Calculated properties

Crystal, Symmetry, Case, Theory, Result, expt.
CaNi2SiAs, I4mm, "(100) surface, 6.0 Å film", PBEsol, work function 3.97 eV, -
Mg3LaRh8, Cm, "point defect Mg_Rh^{×} (site 2 of 4), supercell of 36 atoms", PBEsol, density of states within about 0.4 eV of the Fermi level 0.845 states/eV per atom, -
Cs2IrOCl5, Cmcm, "point defect Se_O, 1 of 4 replaced", PBEsol, largest spin moment on one atom 0.788 μB, -
chalcopyrite ZnSiAs2, -, "point defect Se_Zn, 1 of 10 replaced", RS-DDH, theoretical widest gap near the Fermi level 1.437 eV; theoretical gap between filled and empty levels 1.437 eV, "undoped ZnSiAs2 (chalcopyrite, I-42d): band gap = 1.7 eV (298 K)"